At the DFT-r2SCAN level, Mn3Al2Si4 (I4/mmm) shows an E_f of -0.26 eV atom⁻¹.
According to r2SCAN+D4, cinnabar-type mercury selenide (P3₂21, No. 154) has a magnetic moment per atom of 0.00 Bohr magnetons per atom.